Task: estimate the RPBE result for GaAl₃ZnCdO₈ (P1̄) (remark: doubtful: it includes the strain energy of another functional's geometry).
Answer: energy of mixing from CdZnGa4O8 and CdZnAl4O8 in the C2/m structure 4.635 meV/atom

Q: What does r2SCAN give for Bi substituting for Pb (site 3 of 3) in Pb6SeTe5 (P-3m1) (1 in 18)?
A: The lattice constant a is 4.565 Å, the lattice constant c is 22.59 Å, the mean distance from the doped site to its 6 nearest neighbours is 3.105 Å and the change in volume per atom is -0.066 %.

Task: estimate the PBEsol result for a (101) film of NiFe (about 10 Å thick, with Mn for the outermost Fe).
Answer: mean distance to the nearest neighbour 2.443 Å and height between the outermost atoms 8.313 Å

Q: What does PBEsol give for the (110) surface of zinc-blende GaP (F-43m) (9.7 Å film) (remark: doubtful: it includes the strain energy of another functional's geometry)?
A: The surface energy is 0.88 J/m2.
When it is measured, the surface energy is 0.94 J/m² ((110) face, fracture energy, fracture experiments).

Task: estimate the HSE06+D3(BJ) result for the AlTlPAs(112̄0) surface (P3m1) (8.2 Å thin film).
Answer: electron affinity 3.94 eV

Task: estimate the revPBE result for the PtCoGeSi(0 0 1) surface (P2₁) (5.5 Å thin film).
Answer: calculated band gap 0.00 eV

Q: What does r2SCAN give for the Ti₂CaSrO₆(1 0 0) surface (I4̄2m) (10.9 Å thin film)?
A: The electron affinity is 3.50 eV.

Q: What does PBE give for phosphorus at the selenium position in rock salt yttrium monoselenide (substituted fraction x = 1/16)?
A: The substitution energy is -0.30 eV.

Q: What does PBEsol give for Al₂Ga₃As₅ (R3m)?
A: The volume is 22.7 Å³/atom.

Q: What does BLYP give for aluminum at the tin position in SnPbSSe (R3m) (substituted fraction x = 1/7) (remark: doubtful: it includes the strain energy of another functional's geometry)?
A: The substitution energy is -0.13 eV.

Task: estimate the PBE+D3(BJ) result for Ga substituting for Zn in ZnSnO3 (R3c) (1 in 8) (remark: doubtful: it includes the strain energy of another functional's geometry).
Answer: substitution energy -0.56 eV

Q: What does PBEsol give for Al₂In₃As₄Sb (Cm)?
A: The shortest distance between two atoms is 2.459 Å.